Computed values

brookite TiO2 [Pbca], +0.8% biaxial strain in the (010) plane; GFN1-xTB (tight binding); harmonic mean of the directional hole effective masses 2.460 m_e; strain energy Es 0.931 meV atom⁻¹; mean biaxial stress (tension positive) 1.927 GPa [measured: unstrained TiO2 (anatase, I41/amd): hole mass 0.8 m_e]
Mg2CdZn2O5 [R3m]; GGA-PBE; harmonic mean of the directional hole effective masses 0.947 m_e
orthorhombic barium titanate, under uniaxial strain of +1.5% in the [100] direction; GLLB-SC; harmonic mean of the directional hole effective masses 1.520 m_e
In4Te2SeS [P3m1], (0001)-plane biaxial strain: -1.5%; PBE+D3(BJ); harmonic mean of the directional hole effective masses 0.211 m_e; strain energy Es 3.049 meV atom⁻¹; mean biaxial stress (tension positive) -1.048 GPa
K2SrC2O6 [R-3m]; r2SCAN meta-GGA (remark: doubtful); harmonic mean of the directional hole effective masses 2.548 m_e
Mg2ScGa3O8 [Cm], (001) plane strained biaxially by +1.5%, remaining dimensions unchanged; GGA-PBE (remark: doubtful); harmonic mean of the directional hole effective masses 1.066 m_e
SiO2 [Ima2], +2.25% biaxial strain in the (100) plane, other dimensions held; r2SCAN meta-GGA (remark: doubtful); harmonic mean of the directional hole effective masses 6.331 m_e
LiCuCl2 [R-3m], P = 6 GPa; r2SCAN meta-GGA; harmonic mean of the directional hole effective masses 1.607 m_e